Simulation summary

Formula & System & Functional & Remark & Result \\
\hline
monoclinic (P21/c) HfO2 with W on 6.25% of the cation sites and compensating vacancies on 3.12% of the cation sites & stress-free, one quasi-random Hf29W2O64 cell & r2SCAN+rVV10 & - & effective coordination number (ECN) of W 5.4; mean bond length at W sites 1.931 Å; effective coordination number (ECN) of Hf 6.7; mean bond length at Hf sites 2.123 Å; effective coordination number (ECN) of O 3.3; mean bond length at O sites 2.107 Å \\
polar o-phase of Hf₀.₅Zr₀.₅O₂ (space group Pca2_1) doped with W at 12.5% of cation sites and charge-balanced by vacancies on 6.25% of cation sites & relaxed lattice parameters and positions (zero stress), one Zr₁₄Hf₁₂W₄O₆₄ SQS, no configurational averaging & r2SCAN+rVV10 & the polar phase is strongly distorted & effective coordination number (ECN) of W 5.5; mean bond length at W sites 1.898 Å; effective coordination number (ECN) of Hf 6.2; mean bond length at Hf sites 2.109 Å; effective coordination number (ECN) of Zr 6.1; mean bond length at Zr sites 2.117 Å \\
tetragonal (P42/nmc) Hf0.5Zr0.5O2 with La on 12.5% of the cation sites and W on 6.25% of the cation sites & stress-free, one quasi-random Hf13Zr13La4W2O64 cell & r2SCAN+rVV10 & the tetragonal cell is distorted, and is tetragonal only on average & effective coordination number (ECN) of W 5.5; mean bond length at W sites 1.897 Å; effective coordination number (ECN) of O 3.0; mean bond length at O sites 2.118 Å \\
tetragonal (P42/nmc) Hf0.5Zr0.5O2 with Ca on 6.25% of the cation sites and W on 6.25% of the cation sites & stress-free, one quasi-random Hf14Zr14Ca2W2O64 cell & r2SCAN+rVV10 & the tetragonal cell is distorted, and is tetragonal only on average & effective coordination number (ECN) of W 4.9; mean bond length at W sites 1.870 Å; effective coordination number (ECN) of O 3.1; mean bond length at O sites 2.110 Å \\
monoclinic (P21/c) Hf0.5Zr0.5O2 with W on 6.25% of the cation sites and compensating vacancies on 3.12% of the cation sites & stress-free, one quasi-random Zr15Hf14W2O64 cell & r2SCAN+rVV10 & - & effective coordination number (ECN) of W 6.1; mean bond length at W sites 1.960 Å; effective coordination number (ECN) of Hf 6.7; mean bond length at Hf sites 2.123 Å; effective coordination number (ECN) of Zr 6.6; mean bond length at Zr sites 2.135 Å \\
W-doped nonpolar orthorhombic HfO₂ (Pbcn) with 12.5% W and 6.25% compensating vacancies, both as fractions of the cation sites & relaxed lattice parameters and positions (zero stress), one Hf₂₆W₄O₆₄ SQS, no configurational averaging & r2SCAN+rVV10 & - & effective coordination number (ECN) of W 4.9; mean bond length at W sites 1.874 Å; effective coordination number (ECN) of Hf 5.7; mean bond length at Hf sites 2.072 Å; effective coordination number (ECN) of O 2.6; mean bond length at O sites 2.032 Å \\
(Ga, W) co-doped rutile TiO₂ with 2 Ga and 1 W on Ti sites in 8 formula units & space group C2, fully optimized lattice, most stable atomic arrangement found & r2SCAN+rVV10 & not checked against measurements & ECN of W 5.9; largest W displacement magnitude u_max from ideal positions 0.10 Å; average distance from Ga to its bonded neighbors 1.979 Å; shortest Ga bond length 1.958 Å; ECN of Ga 6; largest Ga displacement magnitude u_max from ideal positions 0.02 Å \\